Simulation summary

PBE0-D3(BJ)//ωB97X-D3(BJ) predicts that gas-phase protolytic ligand exchange between In(CH3)3 and HN(CH3)2 forming In(N(CH3)2)(CH3)2 and CH4 has a reaction enthalpy at 298 K of -44.9 kJ/mol.
CCSD(T)//ωB97X-D3(BJ) gives the bimolecular gas-phase abstraction step SiH3 + CrO2Cl2 → SiH3Cl + CrO2Cl (remark: the same calculation in ωB97M-V missed its lab check on transition metals' reaction enthalpies; a large T1 diagnostic) a reaction enthalpy at 298 K of -163.5 kJ/mol.
ωB97M-V//ωB97X-D3(BJ) gives the bimolecular oxidative-addition reaction between Mo(C6H6)(CO)2(g) and CH3OH(g) producing MoH(C6H6)(CH3O)(CO)2(g) (remark: this method missed its lab check on transition metals' reaction enthalpies; the path may end in a higher isomer of the product) a reaction enthalpy at 298 K of -68.1 kJ/mol, a Gibbs energy of reaction at 100 °C and 1 bar of -5.1 kJ/mol, a Gibbs energy of reaction at 200 °C and 1 bar of 12.1 kJ/mol, a Gibbs energy of reaction at 300 °C and 1 bar of 29.0 kJ/mol and a Gibbs energy of reaction at 400 °C and 1 bar of 45.8 kJ/mol.
r2SCAN-D4//ωB97X-D3(BJ) predicts that the gas-phase protolysis AlH(CH3)2 + CH3C(O)OH → AlH(CH3C(O)O)(CH3) + CH4 has a reaction enthalpy at 298 K of -225.7 kJ/mol.
r2SCAN-D4//ωB97X-D3(BJ) predicts that the gas-phase oxidative addition Ir(hfac)(CO) + CH3OH → IrH(CH3O)(hfac)(CO) (hfac: hexafluoroacetylacetonate) (remark: the same calculation in ωB97M-V missed its lab check on transition metals' reaction enthalpies) has a reaction enthalpy at 298 K of -146.8 kJ/mol.
r2SCAN-D4//ωB97X-D3(BJ) gives gas-phase protolytic ligand exchange between RuCl4 and HN(CH3)2 forming Ru(N(CH3)2)Cl3 and HCl (remark: the same calculation in ωB97M-V missed its lab check on transition metals' reaction enthalpies; a ground state's spin is unsure) a reaction enthalpy at 298 K of -38.7 kJ/mol.
PBE0-D3(BJ)//ωB97X-D3(BJ) predicts that the gas-phase reaction Hf(CH3O)3Cp + SiH(OSiH3)3 → HfH(CH3O)3 + Si(OSiH3)3(cyclo[CHCHCHCHCH]) (second reactant: a molecular model of a hydride; surface modeled: silica) (remark: not checked against measurements) has a reaction enthalpy at 298 K of 128.9 kJ/mol.
CCSD(T)//ωB97X-D3(BJ) gives the protonolysis reaction MoF5(g) + H2O2(g) → Mo(OOH)F4(g) + HF(g) (remark: the same calculation in ωB97M-V missed its lab check on transition metals' reaction enthalpies) a reaction enthalpy at 298 K of -27.6 kJ/mol.
CCSD(T)//ωB97X-D3(BJ) predicts that the gas-phase ligand exchange ScBr3 + SiH2I2 → ScBr2I + SiH2BrI (remark: not checked against measurements) has a reaction enthalpy at 298 K of 2.6 kJ/mol.
r2SCAN-D4//ωB97X-D3(BJ) gives the gas-phase silylation GaF3 + Si2Cl6 → Ga(SiCl3)F2 + SiCl3F (remark: not checked against measurements) a reaction enthalpy at 298 K of -97.4 kJ/mol.
PW6B95-D3(BJ)//ωB97X-D3(BJ) gives the protonolysis reaction Pt(NH2)2F4(g) + NH3(g) → Pt(NH2)3F3(g) + HF(g) (remark: the same calculation in ωB97M-V missed its lab check on transition metals' reaction enthalpies; spin-contaminated; a species has a lower, rearranged form) a reaction enthalpy at 298 K of -51.2 kJ/mol.
PW6B95-D3(BJ)//ωB97X-D3(BJ) predicts that the gas-phase oxidative addition TaHCp2 + NH3 → TaH2(NH2)Cp2 (remark: the same calculation in ωB97M-V missed its lab check on transition metals' reaction enthalpies; strong spin-orbit coupling is left out) has a reaction enthalpy at 298 K of -94.6 kJ/mol.
PBE0-D3(BJ)//ωB97X-D3(BJ) predicts that the gas-phase protolysis Rh(CH2CHCHCH2)Cp + CH3C(O)OH → Rh(CH2CHCHCH2)(CH3C(O)O) + CpH (remark: the same calculation in ωB97M-V missed its lab check on transition metals' reaction enthalpies) has a reaction enthalpy at 298 K of 101.9 kJ/mol.
ωB97M-V//ωB97X-D3(BJ) predicts that the protonolysis reaction W(CH3O)Br4(g) + CH3OH(g) → W(CH3O)2Br3(g) + HBr(g) (remark: this method missed its lab check on transition metals' reaction enthalpies; strong spin-orbit coupling is left out) has a reaction enthalpy at 298 K of -32.9 kJ/mol, a Gibbs energy of reaction at 100 °C and 1 bar of -24.2 kJ/mol, a Gibbs energy of reaction at 200 °C and 1 bar of -21.9 kJ/mol, a Gibbs energy of reaction at 300 °C and 1 bar of -19.6 kJ/mol and a Gibbs energy of reaction at 400 °C and 1 bar of -17.5 kJ/mol.
ωB97M-V//ωB97X-D3(BJ) gives the ligand-exchange pathway from MoH2Cl3 + BH3 to MoH3Cl2 + BH2Cl in the gas phase (remark: not checked against measurements) a reaction enthalpy at 298 K of -1.8 kJ/mol, a Gibbs energy of reaction at 100 °C and 1 bar of -3.1 kJ/mol, a Gibbs energy of reaction at 200 °C and 1 bar of -3.8 kJ/mol, a Gibbs energy of reaction at 300 °C and 1 bar of -4.4 kJ/mol and a Gibbs energy of reaction at 400 °C and 1 bar of -5.1 kJ/mol.
PBE0-D3(BJ)//ωB97X-D3(BJ) predicts that the protonolysis reaction WOCl3F(g) + HCl(g) → WOCl4(g) + HF(g) (remark: the same calculation in ωB97M-V missed its lab check on transition metals' reaction enthalpies) has a reaction enthalpy at 298 K of 16.0 kJ/mol.
PW6B95-D3(BJ)//ωB97X-D3(BJ) gives the gas-phase ligand exchange Cu(acac)2 + Si2H6 → CuH(acac) + CH3C(O)CHC(CH3)OSiH2SiH3 (acac: acetylacetonate) (remark: not checked against measurements) a reaction enthalpy at 298 K of 115.6 kJ/mol.
r2SCAN-D4//ωB97X-D3(BJ) gives the bimolecular gas-phase abstraction step NH2 + Al(C2H5)3 → NH3 + Al(C2H4)(C2H5)2 a reaction enthalpy at 298 K of -90.3 kJ/mol.
PW6B95-D3(BJ)//ωB97X-D3(BJ) predicts that the gas-phase ligand exchange Sc(acac)3 + BH3 → ScH(acac)2 + BH2OC(CH3)(CHC(CH3)(O)) (acac: acetylacetonate) (remark: not checked against measurements) has a reaction enthalpy at 298 K of 65.5 kJ/mol.
CCSD(T)//ωB97X-D3(BJ) gives the protonolysis reaction Ni(CH2CHCH2)2(g) + CH3CH2OH(g) → Ni(CH2CHCH2)(CH3CH2O)(g) + CH3CHCH2(g) (remark: the same calculation in ωB97M-V missed its lab check on transition metals' reaction enthalpies; a large T1 diagnostic) a reaction enthalpy at 298 K of 55.1 kJ/mol.
PW6B95-D3(BJ)//ωB97X-D3(BJ) gives the gas-phase abstraction Ru(PhEt)(chd) + F → Ru(cyclo[C(CHCH3)CHCHCHCHCH])(chd) + HF (PhEt: ethylbenzene, chd: 1,3-cyclohexadiene) (remark: the same calculation in ωB97M-V missed its lab check on transition metals' reaction enthalpies) a reaction enthalpy at 298 K of -193.7 kJ/mol.
r2SCAN-D4//ωB97X-D3(BJ) predicts that the protonolysis reaction Ga(CH3)2Cl(g) + HCl(g) → Ga(CH3)Cl2(g) + CH4(g) has a reaction enthalpy at 298 K of -129.1 kJ/mol.
PBE0-D3(BJ)//ωB97X-D3(BJ) predicts that the gas-phase oxidative addition RhCp(CO) + SiHCl3 → RhH(SiCl3)Cp(CO) (remark: the same calculation in ωB97M-V missed its lab check on transition metals' reaction enthalpies) has a reaction enthalpy at 298 K of -240.2 kJ/mol.
PW6B95-D3(BJ)//ωB97X-D3(BJ) gives the ligand-exchange pathway from WHCl5 + SiH4 to WH2Cl4 + SiH3Cl in the gas phase (remark: not checked against measurements) a reaction enthalpy at 298 K of -48.0 kJ/mol.
r2SCAN-D4//ωB97X-D3(BJ) gives the gas-phase ligand exchange PtH3F3 + SiH4 → PtH4F2 + SiH3F (remark: not checked against measurements; a species has a lower, rearranged form; strong spin-orbit coupling is left out; a species is a high-lying triplet, not what would really form) a reaction enthalpy at 298 K of -201.3 kJ/mol.
PBE0-D3(BJ)//ωB97X-D3(BJ) gives the ligand-exchange pathway from RuCl4 + Si2H6 to RuHCl3 + SiH3SiH2Cl in the gas phase (remark: not checked against measurements; a ground state's spin is unsure) a reaction enthalpy at 298 K of -65.2 kJ/mol.
PBE0-D3(BJ)//ωB97X-D3(BJ) gives the gas-phase protolysis ScCp3 + N2H4 → Sc(NH2NH)Cp2 + CpH (remark: the same calculation in ωB97M-V missed its lab check on transition metals' reaction enthalpies) a reaction enthalpy at 298 K of -10.9 kJ/mol.
CCSD(T)//ωB97X-D3(BJ) gives the bimolecular gas-phase abstraction step GeH3 + TaBr5 → GeH3Br + TaBr4 (remark: the same calculation in ωB97M-V missed its lab check on transition metals' reaction enthalpies; strong spin-orbit coupling is left out) a reaction enthalpy at 298 K of -75.9 kJ/mol.
PBE0-D3(BJ)//ωB97X-D3(BJ) gives the protonolysis reaction Al(CH3)Cl2(g) + HCl(g) → AlCl3(g) + CH4(g) a reaction enthalpy at 298 K of -136.5 kJ/mol.
PBE0-D3(BJ)//ωB97X-D3(BJ) gives the gas-phase ligand exchange WH2F4 + SiH4 → WH3F3 + SiH3F (remark: not checked against measurements) a reaction enthalpy at 298 K of -33.1 kJ/mol.
ωB97M-V//ωB97X-D3(BJ) predicts that the gas-phase ligand exchange PtF6 + SiH2Cl2 → PtHF5 + SiHCl2F (remark: not checked against measurements; a species has a lower, rearranged form; strong spin-orbit coupling is left out) has a reaction enthalpy at 298 K of -255.4 kJ/mol, a Gibbs energy of reaction at 100 °C and 1 bar of -272.0 kJ/mol, a Gibbs energy of reaction at 200 °C and 1 bar of -276.4 kJ/mol, a Gibbs energy of reaction at 300 °C and 1 bar of -280.7 kJ/mol and a Gibbs energy of reaction at 400 °C and 1 bar of -285.1 kJ/mol.
PBE0-D3(BJ)//ωB97X-D3(BJ) gives the gas-phase ligand exchange SiH2(CH3)(N(CH3)2) + BH3 → SiH3N(CH3)2 + BH2CH3 (remark: not checked against measurements) a reaction enthalpy at 298 K of -11.6 kJ/mol.